{"compound": "RaLuF5", "space_group": "C2/c, no. 15", "method": "r2SCAN", "energy of formation [eV/atom]": -4.29}
{"compound": "Tl3Mg2NiF9", "space_group": "P-3m1, no. 164", "method": "r2SCAN+U shifted to the HSE06 gap", "refractive index at long wavelengths": 1.78, "electronic permittivity": 3.18, "refractive index at 589 nm": 1.82, "birefringence at long wavelengths": 0.000, "birefringence at 589 nm": 0.000, "Abbe number": 36}